| formula | system | functional | remark | energy to move a solute from a substitutional site in bulk CuAl2 to the CuAl2 fracture surface (negative if bound) [eV] |
|---|---|---|---|---|
| Si substituting for Al at the metastable form of the coincidence interface of Al-terminated θ-CuAl2(001) with N-terminated WC-type TaN(0001) | one solute atom per 1.08 nm², matched at 3:15 surface cells, rotated by 15°, TaN strained by 0.1% and -3.7% | r²SCAN | not checked against measurements; an idealized interface, with no sites tried inside the TaN; the clean interface may be only metastable; a lower structure may exist; the fracture surfaces are metastable; a lower, rearranged form isn't counted; the conductor would break within itself first | -0.47 |